First-principles data

Calculations on the isolated neutral Mg–Tl diatomic system (lowest electronic state found, relative to the separated-atom limit) with scalar-relativistic ωB97M-V (remark: not checked against measurements; lacks spin-orbit coupling, which matters here) yield a two-body interaction energy at 2.6 Å separation of 0.032 eV and a two-body interaction energy at 2.8 Å separation of -0.171 eV.